Simulation summary

fluorite CeO2 by hybrid DFT (HSE06) => calculated VBM–CBM gap 3.61 eV; vs experiment: band gap = 3.19 eV
FeGa2S4 [P-42m] by LAK (remark: not the ground state) => calculated VBM–CBM gap 0.44 eV
ordered In2S0.5Se0.5 [C2/m, monoclinic] by DFT (LDA) => calculated VBM–CBM gap 0.00 eV
ordered Cs0.5Rb1.5S [P-4m2, tetragonal] by hybrid DFT (HSE06) => calculated VBM–CBM gap 2.80 eV
AuBaO4 [P-1, triclinic] by LDA+U => calculated VBM–CBM gap 0.85 eV
ordered Lu2Te1.5S1.5 [Pm, monoclinic] by hybrid DFT (HSE06) => calculated VBM–CBM gap 1.53 eV
NbWV2Si4 [Pmm2], on the lattice of NbWTi2Si4 by DFT (r2SCAN) => calculated VBM–CBM gap 0.00 eV
CdLa [R-3m, rhombohedral] by DFT (r2SCAN) => calculated VBM–CBM gap 0.00 eV
ilmenite MgO3Ti by DFT (PBEsol) => calculated VBM–CBM gap 3.63 eV; vs experiment: band gap = 3.7 eV (298 K)
Pb2SSnTe2 [P3m1, trigonal], +1.6% biaxial strain in (0001), no Poisson relaxation by DFT (r2SCAN) => calculated VBM–CBM gap 0.80 eV
ordered ZrS0.25Te1.75 [P3m1, trigonal] by rVV10 => calculated VBM–CBM gap 0.00 eV
AlAsPSc [R3m, rhombohedral], (11-20) plane strained biaxially by -0.5% by hybrid DFT (HSE06) => calculated VBM–CBM gap 1.56 eV
In2GaAlSb2P2 [P1] by HISS+SOC => calculated VBM–CBM gap 1.58 eV
Pt5Ta [Cmmm, orthorhombic] by hybrid DFT (HSE06) => calculated VBM–CBM gap 0.00 eV
Mg2PtSi [P63/mmc] by hybrid DFT (HSE06) => calculated VBM–CBM gap 0.00 eV
Li3O4P [I-42m, tetragonal] by hybrid DFT (HSE06) => calculated VBM–CBM gap 7.99 eV; vs experiment: Li3O4P (γ, Pnma): band gap = 8.0 eV (single crystal)
MgYNO [P4/mmm] by r2SCANh => calculated VBM–CBM gap 2.22 eV
CuRh2V [Ama2, orthorhombic], in the VRh2Pt lattice by hybrid DFT (HSE06) => calculated VBM–CBM gap 0.00 eV
AuGa2Mg4Pt3 [C2, monoclinic], +3% biaxial strain in (001), no Poisson relaxation by hybrid DFT (HSE06) => calculated VBM–CBM gap 0.00 eV
BaSr3In4N4 [I4mm] by hybrid DFT (HSE06) => calculated VBM–CBM gap 0.00 eV
CrMo2S2Se4 [P3m1, trigonal] by r2SCAN+rVV10 (remark: not the ground state; doubtful) => calculated VBM–CBM gap 0.00 eV
ordered Sn0.625Si0.375 [P-43m, cubic] by evGW@r2SCAN => calculated VBM–CBM gap 0.36 eV
CaCsI6La [P312, trigonal] by r2SCAN+SOC => calculated VBM–CBM gap 3.37 eV
As2CoRhSr [I-4m2, tetragonal] by hybrid DFT (HSE06) => calculated VBM–CBM gap 0.00 eV